Computed values

## ReO3-type MoO3 [No. 221], tantalum at the molybdenum position, 1 in every 8 substituted
PBEsol results
cell parameter a: 3.805 Å
average nearest-neighbor distance at the 6-coordinate dopant site: 1.952 Å
volume change per atom: 1.354 %

## Sb2SSeTe [No. 2]
PBEsol results
cell parameter a: 4.050 Å
b lattice parameter: 6.995 Å
lattice parameter c: 10.23 Å

## Ge5HfN8 [No. 82], gallium at the germanium position (site 2 of 2), 1 in every 10 substituted
PBEsol results
cell parameter a: 6.964 Å
lattice parameter c: 6.942 Å
average nearest-neighbor distance at the 4-coordinate dopant site: 1.957 Å
volume change per atom: 0.724 %

## antifluorite Li2S, chlorine at the sulfur position, x_Cl = 5%
r²SCAN results
cell parameter a: 5.698 Å
average nearest-neighbor distance at the 8-coordinate dopant site: 2.627 Å
volume change per atom: 0.364 %